[r2SCAN+rVV10] H/O/TiN(111) with a full O layer on the next-layer N sites and an H:O ratio of 1:3, H sitting on O, reaction O-H* + Ru(PhEt)(Et-chd) → O-Ru(Et-chd)(PhEt·H)* (Ru(PhEt)(Et-chd) = (1-ethyl-1,4-cyclohexadiene)(ethylbenzene)ruthenium), lateral cell area: 0.93 nm² (remark: not checked against measurements; the path runs on past a lower product): ΔEr for forming the adsorbed products from the non-interacting reactants = -0.28 eV
[ωB97M-V//r2SCAN+rVV10] amorphous HfO2 with 6.7 OH per nm², reaction [CHO2]* + Hf(NMe2)4 → NMe2* + [CHO2]Hf(NMe2)3* (Hf(NMe2)4 = tetrakis(dimethylamido)hafnium) at a full inhibitor layer of HCOOH (bound by HCOOH + OH* → CHO2* + H2O; 6.7 per nm²), less one molecule per cell,, 1.19 nm² cell (remark: not checked against measurements; one patch of a glass that a learned potential made): ΔEr for forming the adsorbed products from the non-interacting reactants = -1.84 eV
[HSE06-D3(BJ)//r2SCAN+rVV10] (101)-oriented α-cristobalite SiO2 with single ≡Si–OH groups at a surface concentration of 4.9 nm⁻², reaction Ru(PhEt)(Et-chd) → Ru(PhEt)* + Et-chd (with further changes of bonds; Ru(PhEt)(Et-chd) = (1-ethyl-1,4-cyclohexadiene)(ethylbenzene)ruthenium), lateral cell area: 1.63 nm² (remark: not checked against measurements): ΔE, separated reactants → separated products, annealed surface = 0.51 eV
[optB88-vdW//r2SCAN+rVV10] Cu (111), bare, reaction [C2H3O2]* + Hf(OiPr)4 → OiPr* + [C2H3O2]Hf(OiPr)3* (Hf(OiPr)4 = tetraisopropoxohafnium) at a full inhibitor layer of acetic acid (bound by AcOH → C2H3O2* + ½ H2; 6.7 per nm²), lateral cell area: 1.48 nm² (remark: not checked against measurements; a product has no bond to the surface, and might desorb): ΔEr for forming the adsorbed products from the non-interacting reactants = -0.22 eV
[r2SCAN+rVV10] bare Ru(0001), reaction [C6H5O3P]H* + Ru(EtCp)2 → [C6H5O3P]Ru(EtCp)* + EtCpH (Ru(EtCp)2 = bis(ethylcyclopentadienyl)ruthenium) at a full inhibitor layer of phenylphosphonic acid (bound by PhPO3H2 → PC6H6O3* + ½ H2; 1.9 per nm²), 1.57 nm² cell (remark: not checked against measurements): ΔEr for forming the adsorbed products from the non-interacting reactants = -0.50 eV, ΔE_rxn (separated reactants → separated products) = 1.39 eV
[r2SCAN+rVV10] Mo (110), bare, reaction [C5H4N]* + MoO2Cl2 → Cl* + [C5H4N]MoO2Cl* at a full inhibitor layer of pyridine (bound by pyridine → C5H4N* + ½ H2; 4.6 per nm²), lateral cell area: 1.54 nm² (remark: not checked against measurements): ΔEr for forming the adsorbed products from the non-interacting reactants = -0.54 eV
[optB88-vdW//r2SCAN+rVV10] bare c-TaN(100) (distorted), reaction Hf(NEtMe)4 → Hf(NEtMe)3* + NEtMe* (Hf(NEtMe)4 = tetrakis(ethylmethylamido)hafnium), lateral cell area: 1.54 nm² (remark: not checked against measurements; a structure isn't fully relaxed; its electronic state is in doubt; the ideal slab's distortion is peculiar to this cell): ΔEr for forming the adsorbed products from the non-interacting reactants = -3.72 eV
[HSE06-D3(BJ)//r2SCAN+rVV10] Si(110), with one H on each top Si atom, reaction Si-H* + Ge2H6 → Si-GeH3* + GeH4, 1.25 nm² cell (remark: not checked against measurements): reaction energy (from the separated reactants to the separated products, with the product in its lowest form found) = -0.18 eV
[optB88-vdW//r2SCAN+rVV10] amorphous MoO3 with an OH density of 4.1 nm⁻², as a model of native Mo oxide, reaction O-[C4H12NSi]* + MoCl5 → O-MoCl4* + [C4H12NSi]Cl at a full inhibitor layer of bis(dimethylamino)dimethylsilane (bound by SiMe2(NMe2)2 + H* → SiC4H12N* + C2H7N; 2.0 per nm²), less one molecule per cell,, lateral cell area: 1.46 nm² (remark: not checked against measurements; one patch of a glass that a learned potential made): ΔEr for forming the adsorbed products from the non-interacting reactants = -0.59 eV, ΔE_rxn (separated reactants → separated products) = 0.29 eV
[optB88-vdW//r2SCAN+rVV10] amorphous Si3N4 with surface densities of 4.3 NH2 and 4.3 NH per nm², reaction N-H* + Ru(EtCp)2 → N-Ru(EtCp)* + EtCpH (Ru(EtCp)2 = bis(ethylcyclopentadienyl)ruthenium) at a full inhibitor layer of (3-aminopropyl)triethoxysilane (bound by APTES → SiC9H22NO3* + H*; 1.7 per nm²), less one molecule per cell,, lateral cell area: 1.16 nm² (remark: not checked against measurements; its edge-sharing tetrahedra may be unusually reactive; one patch of a glass that a learned potential made; the slab has a lower form): ΔEr for forming the adsorbed products from the non-interacting reactants = 0.57 eV
[RPBE//r2SCAN+rVV10] W (110), bare, reaction C4H11O3Si* + H2 → Si(nBu)(OH)3 + H* at a full inhibitor layer of butyltrihydroxysilane (bound by Si(nBu)(OH)3 → SiC4H11O3* + ½ H2; 5.4 per nm²), lateral cell area: 1.48 nm² (remark: r2SCAN+rVV10 missed its lab check on layers' densities and losses): ΔEr for forming the adsorbed products from the non-interacting reactants = 1.12 eV, ΔE_rxn (separated reactants → separated products) = -1.39 eV, ΔE, separated reactants → separated products, annealed surface = -1.85 eV, energy cost of desorbing the volatile by-product = -2.51 eV